Computed values

N solute at the Σ5(210)[001] STGB in fcc Rh, 0.81 nm² per solute atom | DFT (r2SCAN) (remark: not checked against measurements; the host has moments that may be an artifact) | solute segregation energy at the fracture surface, lowest-energy site of both surfaces, relative to an interstitial site in bulk Rh (negative means attraction to the surface) -2.37 eV
N-segregated Rh(111)/TiN(001) coincidence interface, one solute per 1.00 nm² of interface, lattice-matched at 16:11 surface cells with a 4.3° twist, mismatch strain of 2.4% and -0.8% taken up by TiN | DFT (r2SCAN) (remark: not checked against measurements; an idealized interface, with no sites tried inside the TiN; the host has moments that may be an artifact) | energy to move a solute from an interstitial site in bulk Rh to the TiN fracture surface (negative if bound) -0.76 eV
C at the coincidence interface of Rh(111) with two sheets of graphene, one solute per 0.81 nm² of interface, 13:16 surface-cell match, rotation angle 13.9°, graphene under -1.6% and -1.6% in-plane strain | r2SCAN+rVV10 (remark: not checked against measurements; an idealized interface, with no sites tried inside the graphene; the host has moments that may be an artifact; may not be fully relaxed) | interstitial-solute segregation energy to the Rh fracture surface from bulk rhodium (negative for favorable segregation) -0.76 eV
C at the coincidence interface of Rh(111) with N-terminated WC-type TaN(0001), one solute atom per 1.00 nm², matched at 16:13 surface cells, rotated by 13.9°, TaN strained by 1.5% and 1.5% | DFT (r2SCAN) (remark: not checked against measurements; an idealized interface, with no sites tried inside the TaN; the host has moments that may be an artifact; the fracture surfaces are metastable) | interstitial-solute segregation energy to the Rh fracture surface from bulk rhodium (negative for favorable segregation) -0.79 eV
O at the coincidence interface of Rh(111) with bcc Ta(110), A = 0.75 nm² per solute, coincidence lattice of 6:5 surface meshes, azimuthal rotation 19.5°, Ta strained by -0.4% and -2.4% | DFT (r2SCAN) (remark: not checked against measurements; an idealized interface, with no sites tried inside the Ta; the host has moments that may be an artifact; the conductor would break within itself first) | free-surface segregation energy from an interstitial site in bulk Rh (negative if bound) (solute on the Ta fracture surface) -6.21 eV
N at the coincidence interface of Rh(111) with Ti(0001), one solute atom per 1.00 nm², matched at 16:13 surface cells, rotated by 13.9°, Ti strained by 1.6% and 1.6% | DFT (r2SCAN) (remark: not checked against measurements; an idealized interface, with no sites tried inside the Ti; a lower, rearranged form isn't counted; the conductor would break within itself first) | interstitial-solute segregation energy to the Rh fracture surface from bulk rhodium (negative for favorable segregation) -2.23 eV